GeInTe₂ (space group R3̄m, rhombohedral) was studied in r2SCAN+rVV10, where its density equals 6.60 g/cm³, its energy above competing phases equals 91 meV/atom, its cohesive energy equals 3.12 eV/atom and its states at Fermi level equals 0.38 per eV per atom.
Within r²SCAN, SrMg4In8 (space group I4/mmm) is found to have a density of 5.59 g/cm³, an energy above competing phases of 26 meV/atom, a cohesive energy of 2.35 eV/atom and a states at Fermi level of 0.38 per eV per atom.
Ni2Al3 (space group I4/mmm) was studied in r²SCAN, where its volume equals 12.5 Å³ per atom.
Within PBEsol, orthorhombic In₂O₁₂W₃ is found to have a theoretical band gap of 4.45 eV.